Calculated properties

Within DFT-r2SCAN, Zr2CuSi [Pmn21] is found to have a formation energy of -0.60 eV per atom.